DFT results

orthorhombic Mn₁₁IrPd₆ [No. 25] was studied in r2SCAN, where its modulus of rigidity (G) equals 64 GPa and its E equals 164 GPa.
ZrIBr [P31m] was studied in r2SCAN, where its modulus of rigidity (G) equals 10 GPa and its E equals 23 GPa.
Within r2SCAN, monoclinic Mg₅ZnTi₄V₂N₁₂ [No. 12] is found to have a modulus of rigidity (G) of 144 GPa and an E of 345 GPa.
Within r2SCAN+rVV10, trigonal Bi₂B₆O₉ [No. 150] is found to have a modulus of rigidity (G) of 27 GPa and an E of 66 GPa.
NiCu3 [Pm-3m] was studied in r2SCAN, where its modulus of rigidity (G) equals 59 GPa and its E equals 159 GPa.
tetragonal MoSbO₄ [No. 113] was studied in r2SCAN+U, where its modulus of rigidity (G) equals 91 GPa and its E equals 238 GPa.
Within r2SCAN, Ti4Cr2InSn [P-4m2] is found to have a modulus of rigidity (G) of 51 GPa and an E of 132 GPa.
Nb12CrGa5C6 [P-62m] was studied in r2SCAN, where its modulus of rigidity (G) equals 108 GPa and its E equals 270 GPa.
tetragonal Fe₆Al₉Ge [No. 99] was studied in PBEsol, where its modulus of rigidity (G) equals 110 GPa and its E equals 269 GPa.
Within r2SCAN, rhombohedral SrTiF₆ [No. 166] is found to have a modulus of rigidity (G) of 24 GPa and an E of 64 GPa.
orthorhombic ScMnSi [No. 62] was studied in r2SCAN, where its modulus of rigidity (G) equals 72 GPa and its E equals 172 GPa.
trigonal GdY₃COCl₄ [No. 156] was studied in r2SCAN, where its modulus of rigidity (G) equals 16 GPa and its E equals 39 GPa.